DFT results

Q: What does GGA-PBEsol give for the (100) surface of NaNiO2 [Pmmn] (4.2 Å film) (remark: doubtful)?
A: The γ_surf is 2.14 J/m².

Q: What does GGA-PBEsol give for a neutral S vacancy (next to 3 Mn) in a sheet of TiMn2S6 (27-atom cell) (remark: doubtful: the moment doesn't fit the electron count, so bands are partly filled on this k-mesh)?
A: The density of electronic states g(E) within roughly 0.4 eV on either side of the Fermi level is 0.440 states/eV per atom, the near-E_F spin polarization is -24.00 %, the net spin magnetisation per cell is 16.74 μB and the maximum atom-resolved spin moment is 2.617 μB.

Task: estimate the ωB97X result for ordered Cs0.75Rb0.25BiH [P1].
Answer: computed VBM–CBM gap 4.33 eV

Q: What does r²SCAN give for Ga4AlN2P3 [Cm]?
A: The lattice constant a is 6.237 Å, the b is 3.602 Å, the cell parameter along the c axis is 14.87 Å, the theoretical density is 4.284 g/cm³, the average nearest-neighbor distance ⟨d_NN⟩ is 2.107 Å and the average distance from P to its 4 nearest neighbors is 2.290 Å.

Task: estimate the WC result for a neutral lanthanum vacancy in LaAuCu4 intermetallic [F-43m] (24-site supercell, all Δμ = 0 relative to the elemental phases) (remark: doubtful: it includes the strain energy of another functional's geometry).
Answer: formation energy E_f 4.39 eV

Q: What does r²SCAN give for the (010) surface of InPd4Sb3 [Imm2] (5.6 Å film) (remark: doubtful)?
A: The density of electronic states g(E) within roughly 0.2 eV on either side of the Fermi level is 0.864 states/eV per atom.

Q: What does GGA-PBEsol give for the (100) facet of HfFeP (hafnium iron phosphide) [Pnma] (6.2 Å thick film)?
A: The electron work function is 4.72 eV.

Q: What does mBEEF give for Ta4NiPt intermetallic [I422]?
A: The density of electronic states g(E) within roughly 0.4 eV on either side of the Fermi level is 0.768 states/eV per atom and the energy of mixing ΔE_mix (reference states: Ta2Ni and Ta2Pt, both in space group I4/mcm) is -8.281 meV per atom.

Q: What does DFT-LDA give for a cation-ordered orthorhombic ZnTiN2(010) slab (9.7 Å thick film)?
A: The ionisation energy is 4.78 eV.

Q: What does HSE give for a neutral S-on-In antisite (next to 1 Ga and 3 Se) in a sheet of In3GaSe3S (32-atom cell) (remark: doubtful)?
A: The ionisation energy is 6.28 eV.

Q: What does r²SCAN give for a neutral indium vacancy in CaZnIn intermetallic [Pnma] (24-site supercell, all Δμ = 0 relative to the elemental phases)?
A: The formation energy E_f is 1.77 eV.

Task: estimate the GGA-PBEsol result for Cr substituting for Mn (3-fold site) in Mn3ZnC2 [P63/mmc] (1 in 24).
Answer: density of electronic states g(E) within roughly 0.4 eV on either side of the Fermi level 0.605 states/eV per atom, near-E_F spin polarization -8.64 %, net spin magnetisation per cell 41.77 μB and maximum atom-resolved spin moment 1.912 μB